Simulation summary

At the r2SCAN level, triclinic AgCuO$_{2}$Pd (P$\bar{1}$) shows a theoretical density of 8.00 g/cm³, a cohesive energy of 3.79 eV/atom and a density of states at the Fermi energy of 0.163 per eV per atom. At the r2SCAN level, tetragonal Mn$_{2}$Si$_{2}$Th (I4/mmm) shows a theoretical density of 7.49 g/cm³, a signed distance to the hull of all other phases (positive above) of -104 meV atom⁻¹, a cohesive energy of 4.98 eV/atom and a density of states at the Fermi energy of 0.36 per eV per atom.